Computed values

[DFT (LDA)] LiFeS2 (space group P-3m1): a = 3.338 Å, cell length c = 5.504 Å, mass density = 3.969 g/cc, average nearest-neighbor distance = 2.310 Å